Q: What does PET-MAD-S 1.6 (machine-learned potential) give for triclinic LiAg3Hg2Si2Se8 [P1]?
A: The G_H is 12.44 GPa, the Young's modulus E in the Hill approximation is 34.12 GPa, the Γ-point frequency of the computational cell's topmost phonon branch is 412.9 cm⁻¹, the Li2HgSiSe4–Ag2HgSiSe4 mixing energy (Pmn21 endmembers as reference) is 1.073 meV/atom, the ν_VRH is 0.371 and the aggregate compressional wave velocity V_P is 3.240 km s⁻¹.

Q: What does EAM (force field) give for Ta2Ni3PdAu2 [C222]?
A: The G_H is 35.25 GPa, the Young's modulus E in the Hill approximation is 98.88 GPa, the Γ-point frequency of the computational cell's topmost phonon branch is 224.6 cm⁻¹, the TaPd2Au–TaNi2Au mixing energy (I4/mmm endmembers as reference) is 4.511 meV/atom, the ν_VRH is 0.403 and the aggregate compressional wave velocity V_P is 3.852 km s⁻¹.

Q: What does PET-OMat-S (machine-learned potential) give for rhombohedral La2Pd6Al [R-3m]?
A: The G_H is 37.59 GPa, the Young's modulus E in the Hill approximation is 100.7 GPa, the stiffness matrix element C11 is 163.2 GPa, the stiffness matrix element C12 is 72.69 GPa, the stiffness matrix element C13 is 80.17 GPa and the stiffness matrix element C33 is 145.3 GPa.

Q: What does PET-MAD-S 1.6 (machine-learned potential) give for monoclinic ordered NbAs0.5P0.5 [Cm]?
A: The G_H is 94.41 GPa, the Young's modulus E in the Hill approximation is 237.3 GPa, the ν_VRH is 0.257, the aggregate compressional wave velocity V_P is 6.321 km s⁻¹, the transverse elastic wave velocity in the polycrystal is 3.615 km s⁻¹ and the elastic-constant Debye temperature T_D is 467.2 K.

Q: What does PET-OMat-S (machine-learned potential) give for orthorhombic Ba2SiTe4 [Ama2]?
A: The G_H is 8.78 GPa, the Young's modulus E in the Hill approximation is 22.87 GPa, the Γ-point frequency of the computational cell's topmost phonon branch is 338.3 cm⁻¹, the ν_VRH is 0.303, the aggregate compressional wave velocity V_P is 2.546 km s⁻¹ and the transverse elastic wave velocity in the polycrystal is 1.354 km s⁻¹.

Q: What does GGA-PBEsol give for AgLaO2 [R-3m]?
A: The G_H is 24.22 GPa, the Young's modulus E in the Hill approximation is 67.32 GPa, the stiffness matrix element C11 is 153.4 GPa, the stiffness matrix element C12 is 65.71 GPa, the stiffness matrix element C13 is 72.41 GPa and the stiffness matrix element C33 is 195.1 GPa.

Task: estimate the MACE-MPA-0 (machine-learned potential) result for hexagonal Mn4AuC2As [P-6m2].
Answer: G_H 42.88 GPa, Young's modulus E in the Hill approximation 111.2 GPa, stiffness matrix element C11 178.6 GPa, stiffness matrix element C12 75.09 GPa, stiffness matrix element C13 45.43 GPa and stiffness matrix element C33 142.8 GPa

Task: estimate the MACE-MPA-0 (machine-learned potential) result for orthorhombic DyY2PdIn5 [Amm2].
Answer: G_H 32.60 GPa, Young's modulus E in the Hill approximation 82.92 GPa, Γ-point frequency of the computational cell's topmost phonon branch 147.6 cm⁻¹, Y3PdIn5–Dy3PdIn5 mixing energy (P-62m endmembers as reference) 0.159 meV/atom, ν_VRH 0.272 and aggregate compressional wave velocity V_P 3.685 km s⁻¹

Q: What does PET-MAD-S 1.6 (machine-learned potential) give for MoIr5Al4 [P4/mmm]?
A: The G_H is 127.0 GPa, the Young's modulus E in the Hill approximation is 319.5 GPa, the stiffness matrix element C11 is 395.9 GPa, the stiffness matrix element C12 is 106.1 GPa, the stiffness matrix element C13 is 167.8 GPa and the stiffness matrix element C33 is 306.5 GPa.

Q: What does PET-OMAD-S (machine-learned potential) give for orthorhombic AgSbS2 [Pnma]?
A: The G_H is 15.35 GPa, the Young's modulus E in the Hill approximation is 41.15 GPa, the ν_VRH is 0.341, the aggregate compressional wave velocity V_P is 3.445 km s⁻¹, the transverse elastic wave velocity in the polycrystal is 1.694 km s⁻¹ and the elastic-constant Debye temperature T_D is 199.7 K.

Task: estimate the Stillinger-Weber (force field) result for monoclinic Hg2Zn3S4Se [Cm].
Answer: G_H 25.14 GPa, Young's modulus E in the Hill approximation 67.73 GPa, ν_VRH 0.347, aggregate compressional wave velocity V_P 4.249 km s⁻¹, transverse elastic wave velocity in the polycrystal 2.056 km s⁻¹ and elastic-constant Debye temperature T_D 243.8 K

Q: What does PET-MAD-S 1.6 (machine-learned potential) give for monoclinic Y2Pt6P [C2/m]?
A: The G_H is 48.77 GPa, the Young's modulus E in the Hill approximation is 133.1 GPa and the ν_VRH is 0.365.

Q: What does MACE-MPA-0 (machine-learned potential) give for orthorhombic Sc2Mn2PbSi [Imma]?
A: The G_H is 37.26 GPa, the Young's modulus E in the Hill approximation is 96.18 GPa, the Γ-point frequency of the computational cell's topmost phonon branch is 280.3 cm⁻¹, the ScMnPb–ScMnSi mixing energy (P4/nmm endmembers as reference) is 91.15 meV/atom, the ν_VRH is 0.291 and the aggregate compressional wave velocity V_P is 4.457 km s⁻¹.

Q: What does PET-MAD-S 1.6 (machine-learned potential) give for monoclinic CsRbBi2S4 [C2]?
A: The G_H is 6.60 GPa, the Young's modulus E in the Hill approximation is 17.14 GPa, the ν_VRH is 0.298, the aggregate compressional wave velocity V_P is 2.288 km s⁻¹, the transverse elastic wave velocity in the polycrystal is 1.227 km s⁻¹ and the elastic-constant Debye temperature T_D is 123.3 K.

Q: What does PET-OMat-S (machine-learned potential) give for Hf2Fe3Sn [P63/mmc]?
A: The G_H is 62.91 GPa, the Young's modulus E in the Hill approximation is 162.1 GPa, the stiffness matrix element C11 is 235.6 GPa, the stiffness matrix element C12 is 52.88 GPa, the stiffness matrix element C13 is 81.03 GPa and the stiffness matrix element C33 is 253.4 GPa.

Q: What does PET-MAD-S 1.6 (machine-learned potential) give for rhombohedral ordered Sn0.8Ge0.2Te [R-3m]?
A: The G_H is 22.90 GPa, the Young's modulus E in the Hill approximation is 57.42 GPa, the stiffness matrix element C11 is 67.87 GPa, the stiffness matrix element C12 is 17.10 GPa, the stiffness matrix element C13 is 30.44 GPa and the stiffness matrix element C33 is 58.00 GPa.